Compound  Space group  Case  Method  Lattice constant a [Å]  Lattice constant c [Å]
InGaSeTe  R3m  ε_biaxial = -2.4%, strain plane (0001) in the ordered-cell basis  PBE+D3(BJ)  3.962  25.19